monoclinic Al7BN8 in Cm, monoclinic, interstitial Ar, ordered alloy; DD-RSH-CAM (remark: the guest may have taken a host atom's site); distance from the Ar atom to its nearest neighbour, Al (charge +3): 2.39 Å; distance from the Ar atom to its nearest neighbour, Al (charge +2): 2.45 Å
luzonite Ga3AlAs4 in P-43m, interstitial Ar, an ordered alloy; DD-RSH-CAM; distance from the Ar atom to its nearest neighbour, Al (charge 0): 2.55 Å